Task: estimate the r²SCAN result for monoclinic B3AsO6 in Cc.
Answer: total magnetic moment per atom 0.00 μB/atom

Q: What does r²SCAN give for orthorhombic KTi6Ru6Al2Bi2 in Amm2?
A: The total magnetic moment per atom is 0.00 μB/atom.

Q: What does r²SCAN give for tetragonal Ti2ZnSb3 in P-4m2 (remark: the magnetic order is undecided)?
A: The total magnetic moment per atom is 0.00 μB/atom.

Task: estimate the r2SCAN+rVV10 result for tetragonal K2LiPtF5 in P4/mmm.
Answer: total magnetic moment per atom 0.00 μB/atom

Q: What does r²SCAN give for rhombohedral Ga2N in R3m?
A: The total magnetic moment per atom is 0.00 μB/atom.

Q: What does r2SCAN+rVV10 give for CdSnS2 in R-3m?
A: The total magnetic moment per atom is 0.00 μB/atom.

Q: What does r²SCAN give for MgWSiN4 in R3?
A: The total magnetic moment per atom is 0.00 μB/atom.

Q: What does rev-vdW-DF2 give for tetragonal InO in I4/mmm?
A: The total magnetic moment per atom is 0.00 μB/atom.

Task: estimate the PBEsol result for orthorhombic SbAs3O6 in P2_12_12_1.
Answer: total magnetic moment per atom 0.00 μB/atom

Task: estimate the r2SCAN+U result for monoclinic Sr2CoUO6 in P2_1/c.
Answer: total magnetic moment per atom 0.00 μB/atom

Q: What does r2SCAN+rVV10 give for trigonal Ga2AlS4 in P-3m1?
A: The total magnetic moment per atom is 0.00 μB/atom.

Task: estimate the r2SCAN+rVV10 result for orthorhombic Mg2ZnO3 in Pnma.
Answer: total magnetic moment per atom 0.00 μB/atom

Task: estimate the r²SCAN result for PbZnTeO6 in P321.
Answer: total magnetic moment per atom 0.00 μB/atom

Task: estimate the r²SCAN result for monoclinic AgScSCl2 in P2_1/m.
Answer: total magnetic moment per atom 0.00 μB/atom

Q: What does r²SCAN give for monoclinic Ca2Re3O12 in C2/c?
A: The total magnetic moment per atom is 0.06 μB/atom.

Task: estimate the r2SCAN+U result for orthorhombic Ti3O4 in Pmmm.
Answer: total magnetic moment per atom 0.00 μB/atom

Task: estimate the HSE06 result for LiAg24Sr7F48 in Cmm2 (remark: the magnetic order is undecided).
Answer: total magnetic moment per atom 0.01 μB/atom

Q: What does r2SCAN+U give for triclinic CaFe2WSb(PO4)6 in P1?
A: The total magnetic moment per atom is 0.26 μB/atom.

Q: What does PBEsol give for Ta2PtC2 in I4/mmm?
A: The total magnetic moment per atom is 0.00 μB/atom.

Task: estimate the LDA result for tetragonal TiPt5Si in P4/mmm.
Answer: total magnetic moment per atom 0.00 μB/atom

Task: estimate the HSE06+D3 result for orthorhombic SrLaPTe in Pmmn.
Answer: total magnetic moment per atom 0.00 μB/atom

Task: estimate the r²SCAN result for La3TaSeS6 in P63.
Answer: total magnetic moment per atom 0.00 μB/atom

Task: estimate the r²SCAN result for Zr3CoSi3 in Cmcm.
Answer: total magnetic moment per atom 0.00 μB/atom

Q: What does r²SCAN give for tetragonal RbFe12Co14Ga4 in P4/mmm (remark: the magnetic order is undecided)?
A: The total magnetic moment per atom is 1.97 μB/atom.